DFT results

Calculations on Ca3SnO [P4/mmm] with PBE0 yield a theoretical band gap of 0.9 eV.
With r2SCAN meta-GGA, we obtain for the (10-10) surface of SrGa5 [P6/mmm] (11.8 Å film) a theoretical band gap of 0.0 eV.